Calculated properties

Formula & Theory & Remark & log10 of the forward rate constant in site⁻¹ s⁻¹ at 200 °C and unit coverages & log10 of the forward rate constant in site⁻¹ s⁻¹ at 300 °C and unit coverages & log10 of the forward rate constant in site⁻¹ s⁻¹ at 400 °C and unit coverages & log10 of the backward rate constant in site⁻¹ s⁻¹ at 300 °C and unit coverages \\
\hline
Langmuir–Hinshelwood step cyclo[C(CH₂)CCCCHCH](a) + O(a) → cyclo[C(CH)CCCCHCH](a) + OH(a) over Ru(10-15) & harmonic transition-state theory on rev-vdW-DF2 & this method missed its lab check on barriers & -2.0 & 0.7 & 2.6 & 4.2 \\